Calculated properties

HSE06 hybrid DFT gives interstitial fluorine neighboring interstitial hydrogen in m-ZrO2 (charge +1, spin 1/2, about C1 symmetry, nucleus: Zr with 7 O at 2.06 to 2.33 Å and 1 F at 2.25 Å, 2.23 Å from the atom with the most spin) a ⁹¹Zr quadrupole coupling constant CQ of 27.8 MHz, an asymmetry of the EFG tensor of 0.25, a local spin population from Voronoi analysis of -0.003 electrons, an atomic s spin population ρs (PAW sphere) of -0.001 electrons and a d contribution to the site's PAW-sphere spin magnetisation of -0.003 electrons.